First-principles data

Calculations on the (101) tetragonal Te4Zr5 surface (space group I4/m) (14.3 Å film) with DFT-PBEsol yield an E_surf of 1.4 J/m^2.
With HISS, we obtain for the (11-20) rhombohedral C2Hf3N2Zr surface (space group R3m) (4.8 Å film) (remark: doubtful: it includes the strain energy of another functional's geometry) an E_surf of 3.8 J/m^2.
With DFT-PBEsol, we obtain for the (11-20) trigonal NiO6SrTe surface (space group P312) (7.5 Å film) (remark: doubtful: the cells may be in different spin or electronic states, so their differences needn't come from the stated change) an E_surf of 1.4 J/m^2.
Calculations on the (100) tetragonal Cl5Cs2Tl surface (space group I4mm) (7.7 Å film) with DFT-PBEsol yield an E_surf of 0.1 J/m^2.
Calculations on the (10-10) hexagonal Al3Co2Hf3Rh surface (space group P-62m) (5.9 Å film) with DFT-PBEsol yield an E_surf of 2.4 J/m^2.
With PET-OMat-S (machine-learned potential), we obtain for the (100) tetragonal AlIn2N4Sc surface (space group I-4) (12.0 Å film) an E_surf of 2.6 J/m^2.
Calculations on the (001) orthorhombic MoRhTi3 surface (space group Cmcm) (6.6 Å film) with hybrid DFT (HSE06) (remark: doubtful: it includes the strain energy of another functional's geometry) yield an E_surf of 2.3 J/m^2.
With hybrid DFT (HSE06), we obtain for the (100) tetragonal Cu3Sn surface (space group I4/mmm) (5.7 Å film) (remark: doubtful: it includes the strain energy of another functional's geometry) an E_surf of 1.1 J/m^2.
Calculations on the (11-20) surface of Mg4Ag3Ge (space group R-3m) (7.0 Å film) with DFT (r2SCAN) yield an E_surf of 0.8 J/m^2.
With DFT (r2SCAN), we obtain for the (110) cubic PdTiZn2 surface (space group F-43m) (4.3 Å film) an E_surf of 1.6 J/m^2.
With HSE03, we obtain for the (101) tetragonal Cr2LaP2 surface (space group I4/mmm) (7.1 Å film) (remark: doubtful: it includes the strain energy of another functional's geometry) an E_surf of 1.1 J/m^2.
With DFT-PBEsol, we obtain for the (100) tetragonal BaN2Zr surface (space group P4/nmm) (4.1 Å film) an E_surf of 0.9 J/m^2.
Calculations on the (100) surface of IrRh3 (space group I4/mmm) (7.6 Å film) with DFT (LDA) (remark: doubtful: it includes the strain energy of another functional's geometry) yield an E_surf of 3.2 J/m^2.
Calculations on the (110) surface of Ti2W2C3 (space group C2/m) (8.7 Å film) with DFT (r2SCAN) yield an E_surf of 3.1 J/m^2.
Calculations on the (001) cubic F6PdSb surface (space group Fm-3m) (4.2 Å film) with DFT (r2SCAN) yield an E_surf of 0.1 J/m^2.
With SG4, we obtain for the (0001) rhombohedral Pd3Te2 surface (space group R32) (10.6 Å film) (remark: doubtful: it includes the strain energy of another functional's geometry) an E_surf of 1.2 J/m^2.
With DFT-PBEsol, we obtain for the (100) tetragonal SbVZr surface (space group I4/mmm) (8.0 Å film) an E_surf of 1.7 J/m^2.
Calculations on the (111) cubic Br6Cs2Np surface (space group Fm-3m) (19.0 Å film) with PET-OMat-S (machine-learned potential) yield an E_surf of 0.0 J/m^2.
Calculations on the (010) monoclinic N2S2SeY4 surface (space group C2/m) (5.7 Å film) with DFT (r2SCAN) yield an E_surf of 1.3 J/m^2.
With hybrid DFT (HSE06), we obtain for the (110) surface of Ni3ZnAl2 (space group P4/mmm) (4.1 Å film) (remark: doubtful: it includes the strain energy of another functional's geometry) an E_surf of 1.7 J/m^2.
Calculations on the (100) tetragonal CuIn surface (space group I4/m) (14.1 Å film) with DFT-PBEsol yield an E_surf of 0.9 J/m^2.
With DFT (LDA), we obtain for the (11-20) rhombohedral AgRu surface (space group R-3m) (6.8 Å film) (remark: doubtful: it includes the strain energy of another functional's geometry) an E_surf of 2.1 J/m^2.
Calculations on the (11-20) surface of Zr2N2S (space group P-3m1) (5.4 Å film) with DFT (LDA) (remark: doubtful: it includes the strain energy of another functional's geometry) yield an E_surf of 1.9 J/m^2.
With DFT-PBEsol, we obtain for the (101) tetragonal Al5Co4V surface (space group P4/mmm) (11.0 Å film) an E_surf of 2.9 J/m^2.